Nb2Ni3Pt (C2, no. 5) was studied in DFT-PBEsol, where its aggregate compressional wave velocity V_P equals 5.428 km/s, its v_t (polycrystal) equals 2.617 km/s and its θ_D from the mean sound velocity equals 368.4 K.
LaZn2GaAl (Imm2) was studied in DFT-PBEsol, where its aggregate compressional wave velocity V_P equals 4.877 km/s, its v_t (polycrystal) equals 2.849 km/s and its θ_D from the mean sound velocity equals 351.8 K.
SrMg2In (F-43m, no. 216) was studied in PET-OMAD-S (machine-learned potential), where its aggregate compressional wave velocity V_P equals 3.662 km/s, its v_t (polycrystal) equals 1.997 km/s and its θ_D from the mean sound velocity equals 223.1 K.
Ba2ZrPdO6 (Fm-3m, no. 225) was studied in MACE-MPA-0+D3(BJ) (machine-learned potential), where its aggregate compressional wave velocity V_P equals 5.944 km/s, its v_t (polycrystal) equals 3.274 km/s and its θ_D from the mean sound velocity equals 449.9 K.
Ta4NbV2 (Cmmm, no. 65) was studied in DFT-PBEsol, where its aggregate compressional wave velocity V_P equals 4.664 km/s, its v_t (polycrystal) equals 2.204 km/s and its θ_D from the mean sound velocity equals 289.8 K.
Si3GeN4 (Pm, no. 6) was studied in DFT-PBEsol, where its aggregate compressional wave velocity V_P equals 8.183 km/s, its v_t (polycrystal) equals 4.767 km/s and its θ_D from the mean sound velocity equals 669.1 K.
Within PET-OMAD-S (machine-learned potential), ScRhCu4 (F-43m, no. 216) is found to have an aggregate compressional wave velocity V_P of 5.196 km/s, a v_t (polycrystal) of 2.588 km/s and a θ_D from the mean sound velocity of 368.5 K.
InGa2Al2N5 (Cm, no. 8) was studied in DFT-PBEsol, where its aggregate compressional wave velocity V_P equals 7.581 km/s, its v_t (polycrystal) equals 4.232 km/s and its θ_D from the mean sound velocity equals 617.7 K.